When ZrNi2Al3 (space group P6/mmm) is calculated with GGA-PBE, the theoretical band-gap energy is 0.00 eV. We ran r2SCAN+rVV10 on RaS·8H2O (space group Amm2, No. 38) and found that its net magnetic moment μ is 0.00 μB per atom.